Calculated properties

formula  functional  remark  0 K thermochemical limit for the reaction [eV]
gas-phase electron-impact dissociative ionization e + IrOBr2 → IrOBr⁺ + Br + 2e  ωB97M-V//ωB97X-D3(BJ)  not checked against measurements  12.33